Calculations on tetragonal RhSrSi<sub>3</sub> (space group I4mm) with PBEsol yield a basal-plane ρλ of 17.67 10⁻¹⁶ Ω m², a ρλ product along [001] of 14.16 10⁻¹⁶ Ω m², a Poisson's ratio ν<sub>H</sub> in the Hill approximation of 0.291, a polycrystalline longitudinal sound velocity of 5.861 km s⁻¹, a speed of sound (shear waves, polycrystal) of 3.183 km s⁻¹ and an elastic Debye temperature θ<sub>D</sub> of 405.3 K.